Compound  Symmetry  Functional  Atomic volume [Å³/atom]
Cu3GeO4  C2/m, no. 12  r2SCAN  11.2
Sc6V6C2NH  Ima2  r2SCAN  15.6